r2SCAN predicts that a Ba2LuBO2N2(111) slab (C2/m) (remark: may be polar) has a surface energy of 0.9 J m-2.

r2SCAN predicts that the (110) surface of TaWSi4 (P4/mmm) has a surface energy of 2.4 J m-2.